Computed values

Task: estimate the HSE06 hybrid DFT result for Mo on Al's site in Ga7AlAs8 (F-43m) (an ordered alloy) (remark: a charge may not be stable).
Answer: ZPL (h⁺ capture at q = 0) 0.95 eV, Franck–Condon relaxation energy on hole trapping by the 0 charge state 0.17 eV, average phonon energy for hole capture in charge state 0 22 meV, lower-bound estimate of the Huang–Rhys parameter S for hole trapping in charge state 0 7.8, classical energy barrier for hole capture by multiphonon emission at charge 0 0.87 eV and emission peak energy for radiative hole capture in charge state 0 0.78 eV

Task: estimate the r2SCAN meta-GGA result for a complex of F incorporated on the O sublattice and Sc incorporated on the Zr sublattice in monoclinic ZrO2 (charge 0, on the O site with 3 Zr at 2.05 to 2.16 Å, atom: O with 3 Zr at 2.13 to 2.25 Å and 1 Sc at 2.18 Å, 2.2 Å from the defect).
Answer: ground-state Bader charge of O -1.36 e and defect-induced change in the Bader charge on oxygen 0.00 e

Q: What does r2SCAN+rVV10//rev-vdW-DF2 give for the reaction Al(CH3CH(CH2)CH3)3* → Al(CH3CH(CH2)CH3)2* + CH3CH(CH2)CH3* on Al-terminated RuAl(100) precovered with 2.5 (Cp) per nm² (1.61 nm² cell) (remark: the same calculation in rev-vdW-DF2 missed its lab check on clean surfaces' barriers)?
A: The transition-state energy relative to the adsorbed reactant is 0.91 eV and the transition-state energy referenced to the vapour-phase reactant is -0.10 eV.

Task: estimate the r2SCAN meta-GGA result for BAs (F-43m) (in shear on (110) along [1-10], other stresses relaxed).
Answer: volumetric strain at a shear strain of 1.4% 0.0 %, volumetric strain at a shear strain of 3.5% 0.0 %, volumetric strain at a shear strain of 7% 0.0 %, volumetric strain at a shear strain of 10.5% 0.0 %, volumetric strain at a shear strain of 14% 0.0 % and volumetric strain at a shear strain of 17.5% -0.2 %

Task: estimate the PBE0-D3(BJ)/SMD//B3LYP-D4 with no outer waters result for the aqueous conversion of [La(H2PO4)2(H2O)7]⁺ (tricapped trigonal prismatic, singlet, ligand bound by 2 phosphoryl O, protonated at phosphoryl O ×4) to [La(H2PO4)2(H2O)5]⁺ (dodecahedral, singlet, ligand bound by 3 phosphoryl O, protonated at phosphoryl O ×4) (balanced by liquid water; ligand, in any protonation state: phosphate) (remark: not checked against measurements).
Answer: change in standard Gibbs free energy at 25 °C -9.8 kJ mol⁻¹

Q: What does HSE06//r2SCAN+rVV10 give for the reaction OH(surface) + HCl(g) → Cl(surface) + H2O(g) on rearranged form of hydroxylated tetragonal SrTiO3(001), SrO-ended, with OH that bridge two Sr and lattice OH, after replacing 0.8 OH per nm² by Cl (1.21 nm² cell) (remark: not checked against measurements)?
A: The mean reaction energy between zero coverage and this coverage is -1.14 eV.

Task: estimate the PBEsol + Landauer transport result for the twin boundary in TaN (WC-type, twin plane (11-27)) (remark: the same calculation in r2SCAN missed its lab check on pure metals' clean boundaries; sensitive to the cell, as the crystal has few channels).
Answer: area-specific resistance 52.6 fΩ m², electron reflection coefficient R (mean) 63.5 % and area-normalised Landauer conductance, G/A 0.01208 ×10¹⁵ S/m²

Task: estimate the r2SCAN meta-GGA result for an O atom (bonded to 2 Ga and 1 Zn at 1.83 to 2.01 Å) in amorphous 1:3:2 indium-gallium-zinc oxide (defect-free, quenched sample 6) (remark: such values missed their lab check; a learned potential made the glass).
Answer: ¹⁷O quadrupole coupling constant (C_Q) -3.73 MHz and electric field gradient asymmetry parameter 0.72